| Crystal | Symmetry | Case | Theory | Remark | Result |
|---|---|---|---|---|---|
| LaAlO3 | I4/mcm, no. 140 | [110], [001] shear strain component = +4.5% | r²SCAN | doubtful | orientationally averaged effective hole mass (harmonic average) 1.013 mₑ |
| ZrTi3Si2Ge2 | Pm, no. 6 | (001) biaxial strain, ε = -1% | PET-OMat-S (machine-learned potential) | - | volume 16 Å^3/atom |